Simulation summary

| Crystal | Symmetry | Method | Imaginary part of the interband dielectric function at 0.5 eV | Imaginary part of the interband dielectric function at 0.75 eV | Imaginary part of the interband dielectric function at 1 eV | Imaginary part of the interband dielectric function at 1.25 eV | Imaginary part of the interband dielectric function at 1.5 eV | Imaginary part of the interband dielectric function at 2 eV |
|---|---|---|---|---|---|---|---|---|
| cubic Ra2TlSbO6 | No. 225 | r²SCAN | 1.5 | 2.1 | 1.8 | 1.6 | 1.5 | 1.3 |